Computed values

Compound; Symmetry; Case; Functional; Remark; Result
YNbO4; P-4m2; at 3 GPa; DFT (LDA); doubtful; "mean NN distance 2.065 Å; shortest O–X distance (X in the first shell) 1.992 Å"
NbSe2; -; two-dimensional (2D) nanosheet; DFT-PBE; -; "mean NN distance 2.613 Å; vertical distance between the top and bottom atoms 3.340 Å; lattice parameter a 3.480 Å; mean bond length between the Nb site and its 6 nearest neighbours 2.613 Å"
Sn2GeSi; P3m1; +1.5% biaxial strain in the (0001) plane, other dimensions held; DFT-PBE; -; "mean NN distance 2.671 Å; shortest Sn–X distance (X in the first shell) 2.657 Å; longest Sn bond length in the first coordination shell 2.711 Å"
Ba3ZrSn2O9; Cmmm; on the lattice of Ba3ZrTi2O9; DFT-PBE; -; "mean NN distance 2.212 Å; mean bond length between the Sn site and its 6 nearest neighbours 2.047 Å"
SiPb; P63mc, #186; on the lattice of SiIn; DFT-PBE; -; "mean NN distance 2.608 Å; mean bond length between the Pb site and its 4 nearest neighbours 2.630 Å"
ordered HgS0.5Se0.5; P3m1, #156; -2.25% biaxial strain in the (0001) plane, other dimensions held; DFT-PBE; -; "mean NN distance 2.590 Å; shortest Se–X distance (X in the first shell) 2.655 Å; longest Se bond length in the first coordination shell 2.678 Å"
ordered Mg0.4Zn0.6O; Imm2, #44; -2.25% biaxial strain in the (001) plane, other dimensions held; DFT-PBEsol; -; "mean NN distance 1.939 Å; shortest Mg–X distance (X in the first shell) 1.933 Å; longest Mg bond length in the first coordination shell 1.940 Å"
Ti7Cu3Al4; P4mm, #99; -3% biaxial strain in the (001) plane, other dimensions held; DFT-PBE; -; "mean NN distance 2.701 Å; shortest Al–X distance (X in the first shell) 2.732 Å; longest Al bond length in the first coordination shell 2.817 Å"
CsTe2O6; Fd-3m, #227; on the lattice of CsSe2O6; DFT-r2SCAN; -; "mean NN distance 2.004 Å; mean bond length between the Te site and its 6 nearest neighbours 1.889 Å"
ordered W0.2Mo0.8S2; Cm, #8; +3% biaxial strain in the (100) plane, other dimensions held; PBE+D3(BJ); -; "mean NN distance 2.415 Å; shortest Mo–X distance (X in the first shell) 2.411 Å; longest Mo bond length in the first coordination shell 2.428 Å"
Hf3N2O3; Cmcm, #63; -2.25% uniaxial strain along [100], other dimensions held; DFT-PBEsol; -; "mean NN distance 2.061 Å; shortest O–X distance (X in the first shell) 2.049 Å; longest O bond length in the first coordination shell 2.294 Å"
TiO2; Pa-3, #205; on the lattice of SnO2; DFT-PBEsol; -; "mean NN distance 2.089 Å; mean bond length between the Ti site and its 6 nearest neighbours 2.089 Å"
MoReS2Se2; -; sheet, +1% biaxial strain in its plane; DFT-PBE; -; "mean NN distance 2.440 Å; vertical distance between the top and bottom atoms 3.380 Å; shortest Re–X distance (X in the first shell) 2.374 Å; longest Re bond length in the first coordination shell 2.551 Å"
antiperovskite Na3OCl; -; +2% biaxial strain in the (001) plane, other dimensions held; DFT (LDA); -; "mean NN distance 2.399 Å; shortest Cl–X distance (X in the first shell) 3.133 Å; longest Cl bond length in the first coordination shell 3.164 Å"
PbZn4S4Se; R3m; on the lattice of CdZn4S4Se; DFT-PBEsol; -; "mean NN distance 2.339 Å; mean bond length between the Pb site and its 4 nearest neighbours 2.728 Å"
ordered ZrS1.5Se0.5; -; two-dimensional (2D) nanosheet; DFT-r2SCAN; -; "mean NN distance 2.586 Å; vertical distance between the top and bottom atoms 3.036 Å; lattice parameter a 3.721 Å; b lattice parameter 6.443 Å; mean bond length between the Zr site and its 6 nearest neighbours 2.602 Å"
InGaO3; R3c; on the lattice of BiGaO3; DFT (LDA); -; "mean NN distance 2.019 Å; mean bond length between the In site and its 6 nearest neighbours 2.220 Å"
Mo3SnS5Se3; P3m1; -3% uniaxial strain along [11-20], other dimensions held; PBE+D3(BJ); -; "mean NN distance 2.473 Å; shortest Se–X distance (X in the first shell) 2.517 Å; longest Se bond length in the first coordination shell 2.545 Å"
ZrVIrSi2; I-4m2; on the lattice of ZrVCoSi2; DFT-PBEsol; -; "mean NN distance 2.415 Å; mean bond length between the Ir site and its 8 nearest neighbours 2.502 Å"
Cd2BiCl; R3m, #160; on the lattice of Hg2BiCl; DFT-PBE; -; "mean NN distance 2.873 Å; mean bond length between the Cd site and its 4 nearest neighbours 2.950 Å"
Pb3Zn2S3Se2; R3m; on the lattice of Pb3Cd2S3Se2; DFT-PBE; -; "mean NN distance 2.717 Å; mean bond length between the Zn site and its 6 nearest neighbours 2.840 Å"
TiTaNb2Ir8; R3m, #160; on the lattice of TiTaNb2Co8; DFT-r2SCAN; -; "mean NN distance 2.477 Å; mean bond length between the Ir site and its 6 nearest neighbours 2.350 Å"
hexagonal ZnS; -; +2% biaxial strain in the (0001) plane, other dimensions held; DFT-r2SCAN; -; "mean NN distance 2.357 Å; shortest Zn–X distance (X in the first shell) 2.357 Å; longest Zn bond length in the first coordination shell 2.367 Å"
Al2O3; R-3, #148; +1.6% biaxial strain in the (0001) plane, other dimensions held; DFT-PBEsol; -; "mean NN distance 1.883 Å; shortest O–X distance (X in the first shell) 1.867 Å; longest O bond length in the first coordination shell 2.030 Å"